Y2As (space group Pnma) by r²SCAN+rVV10 => shear modulus 40.9 GPa, Young's modulus 101 GPa, Poisson ratio 0.24, density 5.41 g/cm³, hydrostatic bulk modulus 63.7 GPa, universal anisotropy index 0.47